{"compound": "GaAl2P3", "space_group": "P3m1", "system": "[0001] axis strained uniaxially by -0.8%", "method": "PBEsol on HSE06 bands + spin-orbit coupling", "remark": "doubtful", "hole mobility along the stress direction at 300 K [cm²/(V s)]": 336.4, "mean transverse hole mobility μ_h (⊥ loading axis, T = 300 K) [cm²/(V s)]": 93.72}
{"compound": "Al2PBi", "space_group": "I-42d", "system": "[001] axis strained uniaxially by +1.5%", "method": "PBEsol on HSE06 bands + spin-orbit coupling", "hole mobility along the stress direction at 300 K [cm²/(V s)]": 253.8}
{"compound": "GeSi2", "space_group": "P3m1", "system": "[0001] axis strained uniaxially by -2.4%", "method": "PBEsol on HSE06 bands + spin-orbit coupling", "hole mobility along the stress direction at 300 K [cm²/(V s)]": 6578}